[r2SCAN+rVV10] tetragonal NaTaO3 (P4/mbm): maximum acousto-optic figure of merit M2 for longitudinal waves = 0.72 10⁻¹⁵ s³/kg, maximum Brillouin figure of merit n⁷p²/(ρv) = 56.4 10⁻⁹ m² s/kg, dn_avg/dP = -0.42 10⁻³ per GPa, max. stress optical coefficient (SOC) = 6.22 per TPa